Simulation summary

Formula	Space group	Case	Theory	Remark	Electron band mass [mₑ]
Mg1 Pb1 S1 Se1	No. 8	-	r²SCAN	-	0.22
Ba1 O3 Sr3	No. 44	(001) in-plane biaxial strain of -0.5%	PBEsol+D3(BJ)	doubtful	0.26